Calculated properties

bare MgO(100), Ru atom (in a molecule with no bond to the surface; bonded to 10 C) of intact adsorbed Ru(EtCp)2, coverage 0.71 per nm² | r2SCAN on r2SCAN+rVV10 geometries | initial-state Bader charge of Ru (no core hole): 0.58 e | atoms-in-molecules (AIM) charge on Ru with the core vacancy present and its charge counted: 0.37 e | core-hole-induced increase in the adsorbate's Bader electron count (overestimates CT): 0.07
pristine ruthenium (0001) substrate, surface Ru atom (bonded to 9 Ru, and to Hf of the adsorbate; 0.1 Å below the adsorbate-free surface's top heavy atom) beside intact adsorbed Hf(OtBu)4, adsorbed at a surface density of 0.63 × 10¹⁴ per cm² | r2SCAN on r2SCAN+rVV10 geometries | initial-state Bader charge of Ru (no core hole): -0.37 e | atoms-in-molecules (AIM) charge on Ru with the core vacancy present and its charge counted: -0.63 e
molybdenum in Im$\bar{3}$m, substitutional Ru impurity, 108 atoms in the defect-free supercell | r2SCAN meta-GGA | net Bader charge of ruthenium: -0.84 e | d$_{min}$(Ru-Mo): 2.75 Å | off-centre shift of ruthenium relative to its lattice site: 0.00 Å | number of atoms in the first coordination shell around Ru: 8 | trace of the relaxation volume tensor: -1.8 Å^3 | isotropic elastic dipole P$_{iso}$: -3.1 eV
zirconium disilicide in Cmcm, interstitial Ru atom | r2SCAN meta-GGA | net Bader charge of ruthenium: -2.01 e | atomic magnetic moment of ruthenium: 0 μ_B | trace of the relaxation volume tensor: 17.1 Å^3 | d$_{min}$(Ru-Si): 2.29 Å | d$_{min}$(Ru-Zr): 2.95 Å
pristine cobalt (0001) substrate, Ru atom (bonded to 8 C, and to 3 Co of the surface) of intact adsorbed (benzene)(1,3-cyclohexadiene)ruthenium, adsorbed at a surface density of 1.19 × 10¹⁴ per cm² | r2SCAN on r2SCAN+rVV10 geometries (remark: partly dissociated, with a bond stretched by over 18%) | initial-state Bader charge of Ru (no core hole): 0.47 e | atoms-in-molecules (AIM) charge on Ru with the core vacancy present and its charge counted: 0.12 e | core-hole-induced increase in the adsorbate's Bader electron count (overestimates CT): 0.96
single interstitial Ru atom in a-TeO$_2$, charge +1 e, most stable site in each amorphous cell, cell-averaged | r2SCAN meta-GGA (remark: a learned potential made the glass) | Ru Bader charge: 1.27 e | total magnetic moment: 1 μ_B
nickel disilicide in Fm$\bar{3}$m, interstitial Ru ($\mathrm{Ru_{i}}$) diffusion | r2SCAN meta-GGA | Bader charge of Ru in the lowest-energy configuration: -1.36 e | μ(Ru) in the lowest-energy state: 0 μ_B | defect relaxation volume in the ground state: 9.8 Å^3 | d$_{min}$(Ru-Si) in the lowest-energy configuration: 2.41 Å | d$_{min}$(Ru-Ni) in the lowest-energy configuration: 2.76 Å